Crystal & Space group & System & Method & Remark & Result \\
\hline
TiMn₂Al₅ & #139 & - & DFT (r2SCAN) & - & formation energy E_f of the most favorable swap defect between two different elements 0.98 eV \\
Cu₂HgSiTe₃Se (010) surface & #8 & - & RPBE & relaxed again to a volume 9% larger than its try's & ΔE_H (RPBE) 0.62 eV \\
Na3B5O8S & P21/c & - & DFT (r2SCAN) & - & theoretical density 2.41 g cm⁻³; decomposition energy ΔEd (compound minus competing phases) 3 meV per atom; crystal binding energy relative to isolated atoms 5.87 eV per atom \\
Ca2Rh3Si & R-3m & - & DFT (r2SCAN) & - & theoretical density 6.76 g cm⁻³; decomposition energy ΔEd (compound minus competing phases) -13 meV per atom; crystal binding energy relative to isolated atoms 4.93 eV per atom; D(EF) 0.43 per eV per atom \\
Sr2ZrO4 & Pbam & - & hybrid DFT (HSE06) & - & calculated lowest direct bandgap 5.11 eV; calculated energy gap including spin-orbit interaction 5.11 eV \\
CeCu₂Ge₂ (103) surface & #139 & - & DFT (r2SCAN) & - & ΔE_ads of undissociated NH₃ at the r²SCAN level -0.88 eV \\
Na3MoO4 & Pmn21 & (120) surface & r²SCAN+U+rVV10 & - & γ_surf 0.45 J/m2 \\
Ho₃Co₂Ge₄ & #12 & - & DFT (r2SCAN) & 4f moments left out & largest local moment 1.16 μ_B; magnetization 0.00 T; magnitude of the spin polarization at the Fermi level 0.00 %; energy of the lowest non-ferromagnetic order relative to the ferromagnetic state -18 meV per magnetic atom \\
Ga₄Ge₂O₈(OH)F₃ & #7 & - & DFT (r2SCAN) & - & volume 10.4 Å^3/atom \\
SrZrTe₃ (101) surface & #62 & - & r²SCAN+rVV10 & - & ionisation energy 4.90 eV \\
CaBiO₃ & #146 & - & r²SCAN+rVV10 & - & B0 108 GPa \\
Hg2GeSe4 & I-4 & - & r²SCAN+rVV10 & - & E_form -0.28 eV per atom \\
Cd3BeS4 & Pmn21 & - & hybrid DFT (HSE06) & - & calculated lowest direct bandgap 2.79 eV \\
HfNbSn (100) surface & #139 & - & the study of adsorption in HSE06 (starting from r²SCAN's structures) & - & energy of hydrogen adsorption with the Heyd–Scuseria–Ernzerhof (HSE06) functional -1.533 eV \\
YInS₃ & #11 & - & HSEsol & - & magnetization M 0.00 Bohr magnetons per atom \\
CaMn16Cr7O32 & P1 & - & hybrid DFT (HSE06) & - & volume 11.0 Å^3/atom \\
2H-vanadium(IV) telluride & #194 & - & r²SCAN+rVV10 & - & magnetization M 0.00 Bohr magnetons per atom \\
Y₄N₃ & #166 & - & r²SCAN+rVV10 & - & magnetization M 0.00 Bohr magnetons per atom \\
Zr₆Rh₇Al₁₆ & #225 & - & DFT (r2SCAN) & - & theoretical density 6.11 g cm⁻³; decomposition energy ΔEd (compound minus competing phases) -17 meV per atom; crystal binding energy relative to isolated atoms 5.37 eV per atom; D(EF) 0.46 per eV per atom \\
SrGa₂ (strontium digallide) & #191 & (0001)-oriented surface & DFT (r2SCAN) & on the Sr side of (0001), next to Sr & r2SCAN transition-state energy for H₂ dissociation 0.00 eV; final-state energy for H₂ dissociation onto adjacent sites (r2SCAN) -1.47 eV \\
KVSi₂O₆ & #15 & - & r²SCAN+U & - & volume 11.4 Å^3/atom \\
aluminate sodalite Ca₄Al₆O₁₂S (110) surface & - & - & DFT (r2SCAN) & may be polar & γ_surf 1.51 J/m2 \\
gittinsite (CaZrSi₂O₇) & - & - & r²SCAN+rVV10 & - & DOS effective mass of electrons mde 3.90 mₑ; hole DOS mass 4.97 mₑ; minimum energy separation to the next conduction band for states near the CBM 0.18 eV; effective electron mass mn* in the direction of lowest mass 2.30 mₑ; effective electron mass mn* in the direction of largest mass 4.75 mₑ; energy of the lowest opposite-spin conduction state above the conduction band minimum 0.00 eV \\
SmTl3 & Pm-3m & (111) surface & RPBE & - & ΔE_H (RPBE) 0.10 eV; *OH adsorption energy ΔE from RPBE -1.10 eV; difference in adsorption energy (H minus OH) calculated with the RPBE functional 1.20 eV \\
RbAg₄In₈ (100) surface & #139 & slab: large & DFT (r2SCAN) & - & adsorption energy E_ads of H at the r2SCAN level 0.02 eV \\
Mg₂ZnTe₃ & #9 & - & hybrid DFT (HSE06) & - & calculated band gap 2.92 eV \\
SrLaScO₄ & #36 & - & PBEsol, at the ground state's structure & - & estimated energy separation from the Ce³⁺ 5d state to the conduction band minimum 0.07 eV \\
VSiO₃ & #15 & - & hybrid DFT (HSE06) & - & volume 10.5 Å^3/atom \\
HgZn2Te3 & Cc & - & r²SCAN+rVV10 & - & E_form -0.41 eV per atom \\
La₃Cu₃In (130) surface & #63 & - & DFT (r2SCAN) & on (130), C next to La, H to Cu and La & r²SCAN barrier height ΔE‡ for dissociating adsorbed CH₄ 0.83 eV; r2SCAN CH₄(g) dissociative chemisorption barrier 0.613 eV; final-state energy for CH₄ dissociation onto adjacent sites (r2SCAN) -0.59 eV; r2SCAN transition-state energy for CH₄ dissociation 0.61 eV \\
Ni₅Cu₇ & #65 & - & DFT (r2SCAN) & - & theoretical density 9.30 g cm⁻³; decomposition energy ΔEd (compound minus competing phases) 40 meV per atom; crystal binding energy relative to isolated atoms 4.17 eV per atom; D(EF) 0.67 per eV per atom \\
YTi₂O₅ (100) surface & #31 & - & r²SCAN+U & - & anion-site hydrogen adsorption energy ΔE_ads 0.27 eV \\